| Crystal | System | Theory | Remark | Result |
|---|---|---|---|---|
| a free-standing (001) film of 6 cation layers cut from tetragonal (P42/nmc) ZrO2 | indexed on a 3.6 × 3.6 × 5.2 Å cell, with 2 HCl taken up on each face per 26 Å² cell | HSE06 on r²SCAN+rVV10 geometries | not checked against measurements | E$_{surf}$ (mean of both faces, relative to the crystal and free HCl at 0 K) -0.09 J m⁻²; relative energy ΔE taking the bulk m-phase (P21/c) and isolated HCl at 0 K as zero 71.7 meV per cation; bulk energy difference ΔE, parent phase minus monoclinic (P21/c) phase 95.3 meV per cation; ΔE$_{ads}$ per HCl vs. the bare slab (exothermic if negative) -1.098 eV |
| a free-standing (011) film of 12 cation layers cut from polar orthorhombic (Pca21) HfO2 | polar axis c, with 1 × (OH⁻ added on the positive face and H⁺ added on the negative face) per 37 Å² cell | r²SCAN+rVV10 | not checked against measurements | E$_{surf}$ (mean of both faces, relative to the crystal and free H2O at 0 K) 1.48 J m⁻²; relative energy ΔE taking the bulk m-phase (P21/c) and isolated H$_2$O at 0 K as zero 330.3 meV per cation; bulk energy difference ΔE, parent phase minus monoclinic (P21/c) phase 44.8 meV per cation; energy of reaction of the pristine film with H$_2$O, per charge pair formed on its faces (negative if exothermic) -4.283 eV |
| polar o-phase (Pca21) Hf$_{0.5}$Zr$_{0.5}$O$_2$ (111) film with 5 layers of metal ions and vacuum on both sides | polar axis c, Hf and Zr in alternate planes, with 1 × (O replaced by N on the positive face and H⁺ added on the negative face) per 45 Å² cell | LDA on r²SCAN+rVV10 geometries | not checked against measurements | E$_{surf}$ (mean of both faces, relative to the crystal and free NH3 and H2O at 0 K) 1.70 J m⁻²; excess energy over the bulk monoclinic (P21/c) polymorph and free NH$_3$ and H$_2$O molecules at 0 K 526.1 meV per cation; bulk energy difference ΔE, parent phase minus monoclinic (P21/c) phase 43.3 meV per cation; energy change relative to the clean slab per surface charge pair added, with NH$_3$ uptake and H$_2$O release (negative if favourable) 0.647 eV |